Calculated properties

Formula & Case & Method & Result \\
\hline
second intermediate in the aqueous cleavage of the Si-Si bond of SiF3-Si(GeH3)3 (a cluster model of SiGe) by OH⁻ & 3 further explicit waters, etchant at 1 mol/L, associative path; at this point: adduct & ωB97M-V/SMD//B3LYP-D4 & WBI(Si–Si_leaving) 0.74; charge of the central Si in Knizia's intrinsic atomic orbital scheme 1.71 e; IAO partial charge of the leaving silicon atom -0.14 e \\
first intermediate in the aqueous cleavage of the Si-Si bond of Si(SiH3)(OH)2-SiH3 (a cluster model of silicon) by HF2⁻ & 4 further explicit waters, etchant at 1 mol/L, associative path; at this point: adduct & ωB97M-V/SMD//B3LYP-D4 & WBI(Si–Si_leaving) 0.92; charge of the central Si in Knizia's intrinsic atomic orbital scheme 1.12 e; IAO partial charge of the leaving silicon atom 0.31 e; Wiberg bond index (WBI) for the new Si-F bond 0.45 \\
first transition state in the aqueous oxidation of the Si-Si bond of SiF3-Si(SiH3)(GeH3)2 (a cluster model of SiGe) by H2O2 & 3 further explicit waters, etchant at 1 mol/L, multistep oxidation; at this point: Si-O forms and H transfer & ωB97M-V/SMD//B3LYP-D4 & WBI(Si–Si_leaving) 0.89; charge of the central Si in Knizia's intrinsic atomic orbital scheme 1.67 e; IAO partial charge of the leaving silicon atom -0.18 e; WBI of the forming Si–O bond 0.37 \\
the fourth transition state in the aqueous cleavage of the Si-Si bond of SiHF2-SiH3 (a cluster model of silicon) by NH2O⁻ & 3 further explicit waters, etchant at 1 mol/L, associative path; at this point: Si-Si breaks & ωB97M-V/SMD//B3LYP-D4 & WBI(Si–Si_leaving) 0.36; charge of the central Si in Knizia's intrinsic atomic orbital scheme 1.57 e; IAO partial charge of the leaving silicon atom -0.15 e \\
the transition state in the aqueous cleavage of the Si-Si bond of Si(SiH3)F2-SiH3 (a cluster model of silicon) by water & 1 further explicit water, in pure water, direct path with no adduct; at this point: Si-O forms, Si-Si breaks and H transfer & ωB97M-V/SMD//B3LYP-D4 & WBI(Si–Si_leaving) 0.16; charge of the central Si in Knizia's intrinsic atomic orbital scheme 1.58 e; IAO partial charge of the leaving silicon atom -0.25 e; WBI of the forming Si–O bond 0.69 \\